DFT results

compound  symmetry  method  result
Hg2GeF8  C2/m  r²SCAN  theoretical energy band gap 2.2 eV
C10H9ClN2O4  P21  r²SCAN+rVV10  effective electron mass in the a direction 17 mₑ; electron m* (∥ b) 19 mₑ
Be2Am2SiO7  P-421m  HSE  theoretical direct gap E_g^dir 3.29 eV
lithium peroxide  Cmce  r²SCAN  average electron effective mass 1.60 mₑ
KAgTeBr6  P312  r²SCAN+rVV10  electron effective mass in the ab plane 1.9 mₑ; effective mass of electrons along the crystallographic c axis 0.96 mₑ
Fe2CoNiN  P4/mmm  r²SCAN  worst-axis ρ_0λ 12.6 ×10⁻¹⁶ Ω m²; transport spin polarization P_t -9 %
C12H10BiBr3N2  P-1  r²SCAN+rVV10  elastic stiffness C24 -1.8 GPa; elastic stiffness C25 -1.4 GPa; elastic stiffness C26 24.6 GPa; elastic stiffness C34 1.4 GPa; elastic stiffness C35 -0.5 GPa; elastic stiffness C36 -3.5 GPa
Pd5Au4Al4  I4/m  r²SCAN  lightness (L*) 80; a* 3; CIE 1976 b* coordinate 4; CIELAB chroma C* 5